{"formula": "AgTaTeO₆", "sg": "P3̄1c", "xc": "DFT (r2SCAN)", "Pugh's ratio B/G": 3.37, "speed of sound (longitudinal) [km/s]": 4.06, "S-wave velocity V_S [km/s]": 1.87, "mean sound velocity v_m [km/s]": 2.11, "Θ_D [K]": 262, "minimal lattice thermal conductivity (k_min) [W m-1 K-1]": 0.76}
{"formula": "Mg2CoCr3S8", "sg": "R-3m", "xc": "DFT (r2SCAN)", "Pugh's ratio B/G": 2.46, "speed of sound (longitudinal) [km/s]": 6.46, "S-wave velocity V_S [km/s]": 3.32, "mean sound velocity v_m [km/s]": 3.72, "Θ_D [K]": 420, "minimal lattice thermal conductivity (k_min) [W m-1 K-1]": 1.1}
{"formula": "Sr₄MnFe₃O₁₂", "sg": "Im3̄m", "xc": "r²SCAN+U", "remark": "metallic, and in good metals electrons carry most of the heat", "Pugh's ratio B/G": 1.55, "speed of sound (longitudinal) [km/s]": 7.29, "S-wave velocity V_S [km/s]": 4.29, "mean sound velocity v_m [km/s]": 4.76, "Θ_D [K]": 630, "minimal lattice thermal conductivity (k_min) [W m-1 K-1]": 1.7}
{"formula": "Nb₃MnB₇", "sg": "Cmcm", "xc": "DFT (r2SCAN)", "remark": "metallic, and in good metals electrons carry most of the heat", "Pugh's ratio B/G": 1.34, "speed of sound (longitudinal) [km/s]": 9.06, "S-wave velocity V_S [km/s]": 5.55, "mean sound velocity v_m [km/s]": 6.13, "Θ_D [K]": 872, "minimal lattice thermal conductivity (k_min) [W m-1 K-1]": 2.6}
{"formula": "La3Mg3Zn8", "sg": "Immm", "xc": "DFT (r2SCAN)", "remark": "metallic, and in good metals electrons carry most of the heat", "Pugh's ratio B/G": 1.96, "speed of sound (longitudinal) [km/s]": 4.21, "S-wave velocity V_S [km/s]": 2.32, "mean sound velocity v_m [km/s]": 2.59, "Θ_D [K]": 279, "minimal lattice thermal conductivity (k_min) [W m-1 K-1]": 0.65}
{"formula": "Ag₂ZrAl", "sg": "P4mm", "xc": "DFT (r2SCAN)", "remark": "metallic, and in good metals electrons carry most of the heat", "Pugh's ratio B/G": 3.22, "speed of sound (longitudinal) [km/s]": 4.46, "S-wave velocity V_S [km/s]": 2.09, "mean sound velocity v_m [km/s]": 2.35, "Θ_D [K]": 267, "minimal lattice thermal conductivity (k_min) [W m-1 K-1]": 0.70}
{"formula": "Ni₅HfO₄(BO₃)₂", "sg": "Pnma", "xc": "r²SCAN+U", "Pugh's ratio B/G": 2.22, "speed of sound (longitudinal) [km/s]": 6.82, "S-wave velocity V_S [km/s]": 3.62, "mean sound velocity v_m [km/s]": 4.04, "Θ_D [K]": 563, "minimal lattice thermal conductivity (k_min) [W m-1 K-1]": 1.7}
{"formula": "TaNi₆Zn", "sg": "P4/mmm", "xc": "DFT (r2SCAN)", "remark": "metallic, and in good metals electrons carry most of the heat", "Pugh's ratio B/G": 2.21, "speed of sound (longitudinal) [km/s]": 5.68, "S-wave velocity V_S [km/s]": 3.01, "mean sound velocity v_m [km/s]": 3.37, "Θ_D [K]": 445, "minimal lattice thermal conductivity (k_min) [W m-1 K-1]": 1.3}
{"formula": "TiIrZn", "sg": "Cmcm", "xc": "DFT (r2SCAN)", "remark": "metallic, and in good metals electrons carry most of the heat", "Pugh's ratio B/G": 2.40, "speed of sound (longitudinal) [km/s]": 5.09, "S-wave velocity V_S [km/s]": 2.63, "mean sound velocity v_m [km/s]": 2.95, "Θ_D [K]": 355, "minimal lattice thermal conductivity (k_min) [W m-1 K-1]": 0.94}
{"formula": "V₂MoS₆", "sg": "C2/m", "xc": "r²SCAN+rVV10", "remark": "metallic, and in good metals electrons carry most of the heat", "Pugh's ratio B/G": 1.65, "speed of sound (longitudinal) [km/s]": 4.52, "S-wave velocity V_S [km/s]": 2.62, "mean sound velocity v_m [km/s]": 2.91, "Θ_D [K]": 331, "minimal lattice thermal conductivity (k_min) [W m-1 K-1]": 0.80}
{"formula": "CsSb₂F₇", "sg": "C2/c", "xc": "DFT (r2SCAN)", "Pugh's ratio B/G": 1.86, "speed of sound (longitudinal) [km/s]": 2.58, "S-wave velocity V_S [km/s]": 1.44, "mean sound velocity v_m [km/s]": 1.61, "Θ_D [K]": 181, "minimal lattice thermal conductivity (k_min) [W m-1 K-1]": 0.44}
{"formula": "SmRhIn", "sg": "P6̄2m", "xc": "DFT (r2SCAN)", "remark": "metallic, and in good metals electrons carry most of the heat", "Pugh's ratio B/G": 3.12, "speed of sound (longitudinal) [km/s]": 3.96, "S-wave velocity V_S [km/s]": 1.88, "mean sound velocity v_m [km/s]": 2.11, "Θ_D [K]": 225, "minimal lattice thermal conductivity (k_min) [W m-1 K-1]": 0.55}
{"formula": "La₆RhZn₅", "sg": "Immm", "xc": "DFT (r2SCAN)", "remark": "metallic, and in good metals electrons carry most of the heat", "Pugh's ratio B/G": 2.57, "speed of sound (longitudinal) [km/s]": 3.50, "S-wave velocity V_S [km/s]": 1.77, "mean sound velocity v_m [km/s]": 1.98, "Θ_D [K]": 200, "minimal lattice thermal conductivity (k_min) [W m-1 K-1]": 0.45}
{"formula": "BaGe(SO₄)₂", "sg": "R3̄m", "xc": "DFT (r2SCAN)", "Pugh's ratio B/G": 3.20, "speed of sound (longitudinal) [km/s]": 4.53, "S-wave velocity V_S [km/s]": 2.13, "mean sound velocity v_m [km/s]": 2.39, "Θ_D [K]": 303, "minimal lattice thermal conductivity (k_min) [W m-1 K-1]": 0.89}
{"formula": "Mg₂Rh₃Si", "sg": "Cmmm", "xc": "DFT (r2SCAN)", "remark": "metallic, and in good metals electrons carry most of the heat", "Pugh's ratio B/G": 1.80, "speed of sound (longitudinal) [km/s]": 6.02, "S-wave velocity V_S [km/s]": 3.40, "mean sound velocity v_m [km/s]": 3.78, "Θ_D [K]": 469, "minimal lattice thermal conductivity (k_min) [W m-1 K-1]": 1.2}
{"formula": "Pb(OH)Cl", "sg": "C2/m", "xc": "r²SCAN+rVV10", "Pugh's ratio B/G": 2.59, "speed of sound (longitudinal) [km/s]": 3.05, "S-wave velocity V_S [km/s]": 1.54, "mean sound velocity v_m [km/s]": 1.73, "Θ_D [K]": 199, "minimal lattice thermal conductivity (k_min) [W m-1 K-1]": 0.51}